PBE predicts that rhombohedral SnZnMgSiO6 (R3) (lattice fixed to that of MgZnGeSiO6) has a calculated smallest direct gap of 3.137 eV.